Ba6Au2Al (Fmmm), neutral Ba vacancy defect (Vac_Ba) (9-fold site), 27-atom supercell, elemental reference states by WC (remark: doubtful: it includes the strain energy of another functional's geometry) → formation energy 1.8 eV